- Cs3IrO4 (space group I4/mmm), Cl substituting for O, 1 in 16: DFT (PBEsol) (remark: doubtful: the moment doesn't fit the electron count, so bands are partly filled on this k-mesh) net μ_spin per cell 5.194 μ_B, highest spin moment of any atom 0.762 μ_B
- Ir3Zr2Mg (space group No. 123): DFT (r2SCAN) DOS near E_F (about ±0.4 eV) 0.476 states/eV per atom
- ordered CdS0.75Se0.25 (space group No. 115), neutral selenium vacancy (V_Se), 32-atom simulation cell, with respect to the elemental phases: DFT (r2SCAN) E_form 3.07 eV
- AuAgPdCr (space group No. 47): DFT (PBEsol) K_0 155 GPa
- ZnCoIrZr (space group No. 216), (110)-oriented surface, thickness t = 6.5 Å: hybrid DFT (HSE06) electron work function 4.18 eV
- V5Ru2Fe (space group I4/mmm), (100) surface, 4.1 Å film: DFT (r2SCAN) mean nearest-neighbor separation 2.367 Å, geometric slab thickness excluding atomic radii 2.249 Å, min. internuclear distance 2.273 Å
- HgAgSI (space group No. 19), (010)-oriented surface, thickness t = 7.6 Å: DFT (LDA) IP 6.04 eV
- Ru4V3Sc (space group No. 123), titanium substituting for vanadium (Ti_V) (site 2 of 3), on 1 of 12 sublattice sites: DFT (r2SCAN) DOS near E_F (about ±0.4 eV) 1.081 states/eV per atom
- Sc2YN3 (space group No. 63), (100)-oriented surface, thickness t = 17.1 Å: hybrid DFT (HSE06) electron affinity (EA) 2.12 eV
- Nb5Si3 (space group No. 69), arsenic substituting for silicon (As_Si) (9-fold site), on 1 of 12 sublattice sites: DFT (r2SCAN) DOS near E_F (about ±0.4 eV) 0.426 states/eV per atom
- SnZnCu2S4 (space group No. 31), selenium substituting for sulfur (Se_S) (site 1 of 3), on 1 of 16 sublattice sites: HISS computed energy of the lowest unoccupied state relative to the highest occupied state 1.659 eV
- Gd2Si2O7 (space group No. 12), neutral oxygen vacancy (V_O) (site 3 of 3), 33-atom simulation cell, with respect to the elemental phases: SevenNet-l3i5+D3(BJ) (machine-learned potential) E_form 6.06 eV
- K2NaCdF6 (space group I4/m): DFT (r2SCAN) atomic volume 15.6 Å³/atom
- WTi2B2, (100) film, about 9 Å thick, orientation given in the ordered crystal's axes, with hafnium in place of the outermost titanium: SG4 electron work function 3.58 eV
- NaKTeBr6 (space group No. 149), (11-20)-oriented surface, thickness t = 7.3 Å: HISS IP 7.47 eV
- Pt2Si (space group No. 157), cobalt substituting for platinum (Co_Pt) (4-fold site), on 1 of 18 sublattice sites: HSE12s DOS near E_F (about ±0.4 eV) 0.195 states/eV per atom
- Fe2CsS3 (space group No. 12), neutral sulfur vacancy (V_S) (6-fold site), 24-atom simulation cell, with respect to the elemental phases: hybrid DFT (HSE06) (remark: doubtful: it includes the strain energy of another functional's geometry) E_form 1.69 eV
- Au3LaSr (space group No. 63), (001)-oriented surface, thickness t = 6.9 Å: hybrid DFT (HSE06) DOS near E_F (about ±0.2 eV) 0.603 states/eV per atom
- Cu5Pd2Rh (space group No. 139), (100)-oriented surface, thickness t = 7.6 Å: hybrid DFT (HSE06) (remark: doubtful: it includes the strain energy of another functional's geometry) specific surface energy 1.50 J m⁻²
- Co4Rh (space group No. 166), (10-11)-oriented surface, thickness t = 8.8 Å: DFT (r2SCAN) net magnetization 1.66 μB/atom
- NiLaGeN (space group No. 129), (100)-oriented surface, thickness t = 3.8 Å: DFT (PBEsol) DOS near E_F (about ±0.2 eV) 0.253 states/eV per atom
- Co2CaP2, (100) film, about 8 Å thick, orientation given in the ordered crystal's axes, with barium in place of the outermost calcium: PBEsol+DMFT maximum dynamically screened moment of a d shell in the paramagnetic state 0.260 μ_B, largest instantaneous d-electron local moment 1.407 μ_B, QP mass enhancement 1.346
- PtAu8Ag6 (space group R-3), neutral Au vacancy (next to 6 Ag and 7 Au), 30-atom cell, from the pure elements: DFT (PBEsol) E_form 0.74 eV
- AuLaAsH (space group No. 156), (11-20)-oriented surface, thickness t = 6.5 Å: hybrid DFT (HSE06) computed E_g 0.71 eV
- CuTaGe (space group No. 62), neutral tantalum vacancy (V_Ta), 24-atom simulation cell, with respect to the elemental phases: BEEF-vdW (remark: doubtful: it includes the strain energy of another functional's geometry) E_form 1.28 eV
- ReVMo2Te8 (space group No. 25), bromine substituting for tellurium (Br_Te) (next to 2 Mo and 1 Re), doped with 12.5% bromine: DFT (LDA) (remark: doubtful) net μ_spin per cell 0.415 μ_B
- Ag2RhMg3 (space group No. 123), (110)-oriented surface, thickness t = 11.2 Å: DFT (r2SCAN) electron work function 4.03 eV
- MgZrSb (space group I4/mmm), (001) surface, 7.4 Å film: MS-B86bl electron work function 3.33 eV
- full-Heusler SnNi2Hf, (110)-oriented surface, thickness t = 11.0 Å: DFT (r2SCAN) electron work function 4.24 eV
- Na5HCl4 (space group R-3m), (11-20) surface, 7.8 Å film: PBEsol+D3 computed E_g 3.32 eV
- Bi2MnMgS4Cl2 (space group No. 12), neutral hydrogen in an interstitial position (H_i), 30-atom simulation cell, with respect to the elemental phases: DFT (LDA) (remark: not the ground state; doubtful: it includes the strain energy of another functional's geometry) E_form 0.97 eV
- SnCuCa (space group No. 189): PET-OMAD-S (machine-learned potential) softest optical mode frequency at q = 0 (negative if unstable) 90.59 1/cm